compound; space group; theory; result; experiment
Ni2V2O7 (nickel pyrovanadate); Fdd2; r2SCAN+U; "volumetric mass density 3.89 g/cc; decomposition energy (negative if stable) 65 meV atom⁻¹"; -
IrSe2; P-3m1; r2SCAN; "volumetric mass density 8.68 g/cc; atomisation energy per atom 4.37 eV per atom"; -
Ag2HfGeO5; Pna21; r2SCAN+rVV10; "volumetric mass density 7.38 g/cc; decomposition energy (negative if stable) 63 meV atom⁻¹; atomisation energy per atom 5.41 eV per atom"; -
Ba3Mn4Zn4As4Te5; P-4m2; r2SCAN+rVV10; "volumetric mass density 5.76 g/cc; decomposition energy (negative if stable) 29 meV atom⁻¹; atomisation energy per atom 3.50 eV per atom"; -
RhHfO2(BO3); Pc; r2SCAN; "volumetric mass density 7.93 g/cc; decomposition energy (negative if stable) 34 meV atom⁻¹; atomisation energy per atom 6.51 eV per atom"; -
NiAs-type CoSe; P63/mmc; r2SCAN; "volumetric mass density 7.32 g/cc; atomisation energy per atom 3.85 eV per atom; density of states at the Fermi energy 0.505 per eV per atom"; density 7.647 g/cm³ (B8), cohesive energy 721 kJ/mol, or 3.74 eV per atom (heats of formation)
ordered Hg0.5Zn0.5I; I-4m2; r2SCAN; "volumetric mass density 5.68 g/cc; decomposition energy (negative if stable) 63 meV atom⁻¹; atomisation energy per atom 1.58 eV per atom"; -
Ga2WN4; P3m1; r2SCAN; "volumetric mass density 8.56 g/cc; decomposition energy (negative if stable) 175 meV atom⁻¹; atomisation energy per atom 5.09 eV per atom"; -